InGaS$_{3}$ (space group #169) by r2SCAN+rVV10 -> bulk modulus K 36 GPa
Mn3FeGe2 (space group Amm2) by r2SCAN meta-GGA -> maximum on-site magnetic moment 3.62 μ_B, volume magnetization μ$_{0M}$ 0.00 T, unsigned degree of spin polarisation at E$_{F}$ 0.00 %, energetic preference for ferromagnetism over the lowest-lying alternative ordering -31 meV per magnetic atom